Calculated properties

Calculations on solid PbZn(hfac)4 (molecular solid, space group P21/c, 8 f.u. per primitive cell, ordered approximation to the disordered crystal) with r²SCAN+rVV10//rev-vdW-DF2 (remark: the same calculation in rev-vdW-DF2 missed its lab check on differences between like compounds; the crystal wasn't fully relaxed) yield a static sublimation energy without vibrational contributions of 217.6 kJ/mol and a molar enthalpy of sublimation at T = 298 K, taken as the electronic sublimation energy minus 2RT of 212.7 kJ/mol.

Calculations on the SiH₂I₂* → SiHI₂* + H* reaction on CO-precovered (6.2 CO/nm²) RuSi(110) of CsCl type with Ru/Si termination (0.97 nm² surface supercell) with rev-vdW-DF2 (remark: not checked against measurements; it may split as it lands) yield a surface reaction energy ΔE, each adsorbate in its own cell of -0.48 eV.

Calculations on gaseous GeF4(NH3) (name: amminetetrafluorogermanium) with binary-encounter-Bethe (BEB) theory on G0W0 levels//ωB97X-D3(BJ) (remark: not checked against measurements) yield an electron-impact TICS at 15 eV of 0.0965 Å², an electron-impact TICS at 20 eV of 1.57 Å², an electron-impact TICS at 30 eV of 4.79 Å², an electron-impact TICS at 50 eV of 8.25 Å², an electron-impact TICS at 70 eV of 9.64 Å² and an electron-impact TICS at 100 eV of 10.2 Å².

Calculations on Nb on Hf's site next to Sr on Hf's site in monoclinic HfO2 in P21/c (charge -2, spin 1/2, about C1 symmetry, nucleus: Hf with 7 O at 2.05 to 2.24 Å, 3.39 Å from the atom with the most spin) with DD-PBE0 on HSE06 geometries (remark: hardly checked against measurements for such a metal; the isotropic part lacks core polarization) yield a Hf-177 isotropic HFCC of 15.7 MHz and an axial part (A∥ − A_iso)/2 of the ¹⁷⁷Hf hyperfine tensor of 0.33 MHz.

With DFT (r2SCAN), we obtain for an In atom (bonded to 4 O and 1 H; to 5 O without the defect; 1.99 Å from the defect) at an O vacancy with one H 2.5 Å away (charge -1; as H on metal; the missing O was bonded to 4 In; the metals nearest to the vacant site are In at 1.9 Å, In at 2.0 Å, In at 2.0 Å, In at 2.4 Å and In at 3.7 Å) in amorphous In-Ga-Zn oxide (In:Ga:Zn = 4:1:1) (remark: such values missed their lab check, which had only other elements; a learned potential made the glass; the structure isn't a minimum in HSE06; it may ionize in a larger cell; metals trap two of the electrons, and in HSE06 such forms are almost never as stable as charge +1; includes a lasting rearrangement of the glass) a ¹¹⁵In C_Q of 281 MHz and an asymmetry parameter of the nuclear quadrupole interaction of 0.65.

With RPBE//r²SCAN+rVV10, we obtain for the etch step *Ga + *NH2 + HF(g) + HF(g) → *Ga-F + HF(g) + NH3(g) (HF turning NH2 into NH3, with a second HF as the proton's relay) on GaN(0001) with every outermost Ga singly capped (NH₂:NH₃ = 3:1) (surface unit cell of 1.05 nm²) (remark: not checked against measurements; a barrierless path may exist; a higher saddle may lie on the way; the polar slab has an unscreened field; the saddle covers only a later part of the step) an activation barrier from the start of the path of 1.79 eV and a saddle-point energy relative to the separated reactants of 0.70 eV.

Calculations on V_O-Mg_Zr in baddeleyite (zirconia) (charge -1, spin 1/2, on the O site with 3 Zr at a mean 2.09 Å, about C1 symmetry, nucleus: O with 4 Zr at 2.12 to 2.27 Å, 4.95 Å from the atom with the most spin) with PBEsol on HSE06 geometries (remark: the sign means little, as η is near 1) yield a ¹⁷O nuclear quadrupole coupling e²Qq/h of -0.71 MHz.

With hybrid DFT (HSE06), we obtain for Hᵢ-Mg_B in hexagonal boron nitride (at the measured lattice, charge +1, spin 1/2, about C1 symmetry, nucleus: N with 2 B at 1.41 to 1.42 Å and 1 Mg at 1.96 Å, 2.69 Å from the atom with the most spin) a ¹⁴N isotropic hyperfine coupling constant of 28.9 MHz, an axial part b of the ¹⁴N hyperfine interaction (A∥ = a_iso + 2b) of 11.6 MHz, a quadrupolar coupling constant CQ for nitrogen-14 of -1.16 MHz, a nuclear quadrupole coupling asymmetry η of 0.73, a net spin within the atom's Voronoi cell of 0.215 electrons and a spin-up minus spin-down s occupation in the atom's PAW sphere of 0.013 electrons.

With PBEsol on rescaled r²SCAN geometries, we obtain for a free-standing [111] nanowire (d = 0.58 nm) of cubic ScAl in Pm3̄m (8 atoms per unit cell, composition Al₄Sc₄) (remark: this method missed its lab check on elements' work functions; partly reconstructed from the ideal cut) a Φ of 3.13 eV.

With DFT (PBEsol), we obtain for a single O adatom on Rh(110) a shortest adatom–Rh bond length at the saddle point of the hop with the lowest activation energy of 1.99 Å, an elevation above the unadsorbed surface's outermost atom at the activated state of the easiest hop of 0.71 Å, a q_Bader(TS), lowest-barrier hop of -0.79 e and an abs(ms) of the adatom from Hirshfeld partitioning, saddle point of the lowest-barrier hop of 0.00 μB.

Calculations on a free-standing 0.58 nm diameter [2-1-10] nanowire of Pd2Al3 in P-3m1 (7 atoms per repeat, as Al4Pd3, 300 K, current along the wire) with DFT (r2SCAN) (remark: not checked against measurements) yield a ballistic conductance at E − EF = -0.2 eV of 2.71 G₀, a ballistic conductance at E − EF = -0.1 eV of 4.63 G₀, a ballistic conductance at E − EF = +0.1 eV of 2.92 G₀ and a ballistic conductance at E − EF = +0.2 eV of 3.57 G₀.

With PBE0-D3(BJ)/SMD//B3LYP-D4, we obtain for H₃PO₄-induced splitting of SiF₃-OSiH₃ (SiO₂ model cluster) at its Si–O bond under aqueous conditions (1 additional explicit water molecule(s), etchant 1 mol/L, associative pathway) (remark: this method missed its lab check; the change with temperature is unreliable) a log10(k_Eyring/s⁻¹) per bond at 80 °C with 1 mol/L etchant of 1.9 and a log10(k_Eyring/s⁻¹) per bond at 160 °C with 1 mol/L etchant of 2.1.

With PBEsol on HSE06 geometries, we obtain for Sc_Si-P_C in 4H-silicon carbide (4H polytype, charge +1, spin 1/2, on the quasi-cubic site of C and the quasi-cubic site of Si, about Cs symmetry, nucleus: C with 3 Si at 1.83 to 1.85 Å and 1 Sc at 2.07 Å, 3.68 Å from the atom with the most spin, mean of 2 alike) (remark: rough, as it's sensitive to the k-mesh) a ¹³C isotropic hyperfine parameter a_iso of 1.61 MHz and a dipolar ¹³C hyperfine coupling constant T (A∥ = a_iso + 2T) of 3.31 MHz.

Calculations on bond scission CH₃CH(CH₃)OH* → CH₃CH(CH₃)O* + H* on Mo(110) bearing 1.1 coadsorbed toluene per nm² (1.75 nm² surface supercell) with harmonic transition-state theory on optB88-vdW//rev-vdW-DF2 (remark: the same calculation in rev-vdW-DF2 missed its lab check on clean surfaces' barriers; may be too fast, as any rise to the separated fragments isn't counted) yield a base-10 logarithm of the forward reaction rate constant in s⁻¹ at 200 °C of 11.4, a base-10 logarithm of the forward reaction rate constant in s⁻¹ at 300 °C of 11.7 and a base-10 logarithm of the forward reaction rate constant in s⁻¹ at 400 °C of 11.9.

With rev-vdW-DF2 on r²SCAN+rVV10 geometries, we obtain for one Ar atom in a-HfAl₂O₅ (at one cell's bottleneck, in a ring of 4 Al, 1 Hf and 5 O atoms, centred 1.84 Å from the nearest atom of the undisturbed glass, closest contact Ar to O 2.38 Å) (remark: not checked against measurements; a learned potential made the glass; counted from a lower form of the glass) a diffusion energy barrier ΔE_diff (top of the easiest pathway through the glass, with the lowest-energy site as zero) of 2.77 eV.

Calculations on I trapped at a vacancy of Ti in TiSi2 in Fddd (I next to 4 Ti and 10 Si, one Si atom moved from its own site to a site of Ti) with r²SCAN+rVV10 on rescaled r²SCAN geometries (remark: not checked against measurements; the small cell strains the interstitial, raising its energy) yield a vacancy trapping energy of interstitial iodine neglecting zero-point energy (positive when trapping is favorable) of 2.50 eV and an Eb(I–vacancy) for interstitial I (positive = bound, incl. r²SCAN ZPE) of 2.50 eV.

Calculations on Tc_Si in β-silicon nitride in P6₃/m (spin-polarized, total moment 1 μB at charge state 0 and 0 μB at charge state -1) with HISS (remark: such barriers missed their lab check, and real ones can be far lower) yield a classical thermal barrier for electron capture from the 1D configuration-coordinate model, starting charge state 0 of 2.10 eV and a Marcus electron-capture barrier, q = 0 of 2.01 eV.

Calculations on GaAlAs2 (P-4m2) with C on 3.12% of the As sites (6.8×10²⁰ cm⁻³) (ordered alloy, periodic array of neutral dopants, at the undoped r2SCAN lattice, no spin-orbit coupling) with LAK on r²SCAN geometries (remark: the same calculation in HSE06 missed its lab check) yield a rigid-band optical effective mass of the undoped host along the c axis at the same hole density of 0.498 mₑ and a m*_opt ⊥ c (rigid-band model of the undoped host at the same hole density) of 0.499 mₑ.

With rev-vdW-DF2//r²SCAN+rVV10, we obtain for the reaction Hf* + 4 F* + NH3(g) → Hf vacancy + HfF3(NH2)(g) + HF(g) at a top Hf atom (originally bonded to 6 F) on HfF₄(100) (surface unit cell of 1.52 nm²) (remark: r2SCAN+rVV10 missed its lab check on which materials etch) a ΔE_overall per atom removed of 3.84 eV.

Calculations on cation–anion codoped Pca2₁ ZrO₂ (V on 6.25% of cation sites, N on 3.12% of anion sites) (no applied stress, one SQS realization with cell contents Zr₃₀V₂O₆₂N₂) with DFT (r2SCAN) (remark: not checked against measurements) yield a VRH bulk modulus of 183 GPa and a polycrystalline shear modulus in the Hill approximation of 94 GPa.

Calculations on the O primary knock-on atom (PKA) in disilicon dinitride oxide (sinoite structure, axes c < b < a, PKA bonded to 2 Si, 200-atom supercell, 0 K, recoil about 3° off [100] and 18° from the nearest bond direction, impact parameter 0.5 Å to the Si atom 1.6 Å ahead, single trajectory at 35.7 eV PKA energy) with r²SCAN molecular dynamics yield a PE at 312.06 fs, referenced to the perfect lattice of 15.44 eV and a PE at 469.38 fs, referenced to the perfect lattice of 13.46 eV.

Calculations on an interfacial Ge dangling bond (Si₂Ge back-bonds) at SiO₂ on unstrained Si₀.₂₅Ge₀.₇₅(001) (0.9 Å into the Si0.25Ge0.75 from interface 1, total charge 0, reaction: Ge• + HF → Ge-F + H) with r²SCAN+rVV10 (remark: one path at one site in one model; the released atom ends up bonded, not free; an end point may not be fully relaxed; the products have a lower arrangement; not checked against measurements) yield a reverse activation energy of 0.93 eV and an energy of reaction (final minus initial state) of 0.24 eV.

Calculations on the short-circuited IrAl(001)/wz-Ga₀.₆₇Sc₀.₃₃N(0001)/IrAl(001) heterostructure with each electrode terminated by its Al plane (thickness 8 cation layers, zigzag-chain ordering of the minority cation, IrAl in the CsCl structure strained to the film's in-plane lattice, single domain, abrupt interfaces) with r²SCAN+rVV10 (remark: not checked against measurements) yield an out-of-plane electric field Ez inside the film (negative if antiparallel to P) of 7.1 MV/cm.

With LAK on r²SCAN geometries, we obtain for a Zn atom (bonded to 4 O; 3.86 Å from the defect) at interstitial H (charge +1; as a hydroxyl; nearest metals Zn at 2.3 Å, Zn at 2.5 Å, In at 2.8 Å, In at 2.8 Å and In at 3.0 Å) in amorphous In-Zn mixed oxide with a molar In-to-Zn ratio of 1:3 (remark: such values missed their lab check; a learned potential made the glass; includes a lasting rearrangement of the glass) a ⁶⁷Zn C_Q of 41.0 MHz.